{"formula": "TaNb2Au6Ga3", "sg": "#65", "xc": "r2SCAN", "mean Ta–neighbor distance (12 nearest neighbors) [Å]": 2.909}